{"formula": "Cu–0.12% Zr with a grain size of 150 nm and Σ5(100) twist grain boundaries", "xc": "VASP (PBEsol) with Borisov's relation", "E_a of the host metal in the covered GB [eV]": 1.24, "grain-interior solute concentration [at%]": 0.072, "ΔE_seg [eV]": -0.983, "log10 TTF (hours)": 5.92}
{"formula": "Cu with 0.15% Hf, 60 nm grains and Σ5(100) twist boundaries", "xc": "DFT-PBE", "E_a of the host metal in the covered GB [eV]": 1.05, "ΔE_seg [eV]": -0.812}